Simulation summary

Formula; Space group; Case; Theory; Remark; Result
BaAl2P2; P2_1/c, #14; -; r2SCAN+SOC; The undoped crystal's own electrons and holes change the coefficient by 10 μV/K or more up to 10¹⁸ per cm³ at 900 K, and the second set's often at heavier doping and lower temperature too. Those values hang on the gap, and on giving electrons and holes the same relaxation time. r2SCAN usually makes a gap too narrow. HSE06 gives these bands a gap of 1.56 eV; "undoped Seebeck coefficient (best conducting, 600 K) 10 μV/K; undoped Seebeck coefficient (best conducting, 900 K) 12 μV/K"
YAuSe2; Ima2, #46; -; r²SCAN; -; "field gradient Vzz (Au) -28.7 ×10²¹ V/m²; field gradient's asymmetry (Au) 0.64; quadrupole coupling size (Au) 380 MHz; highest NQR line (Au) 203 MHz"
SrZrSi2O7; C2, #5; -; r²SCAN; -; "rms displacement along one axis at 298 K (Sr) 0.097 Å; rms displacement along one axis at 298 K (Zr) 0.061 Å; rms displacement along one axis at 298 K (Si) 0.062 Å; rms displacement along one axis at 298 K (O) 0.086 Å"
Zr3Mn2Ag; P4/mmm, #123; -; r2SCAN+SOC; -; "orbital moments (spins along c, Mn) -0.005 μB; orbital moments (spins along a, Mn) -0.001 μB"
C2/m ZnV2O6(10-1) on P63/mmc Mg3BN3(10-12); -; -; r2SCAN+rVV10; -; work of separation 1.62 J/m²
Rb6Co3Cl14; P1; -; r2SCAN+U+rVV10; -; calculated band gap 0.33 eV
sodium lanthanum sulfate (NaLa(SO4)2); P-1, #2; conduction electrons; HSE06+SOC; The electrons are so heavy that they may hop rather than move in bands, which the calculation assumes; Seebeck coefficient at 300 K (doping 1e+21 per cm³) -166 μV/K
MnBr2Cl2; C2/c, #15; -; r2SCAN+U+rVV10 shifted to the HSE06 gap; -; "refractive index at long wavelengths 4.00; refractive index at 589 nm 1.58"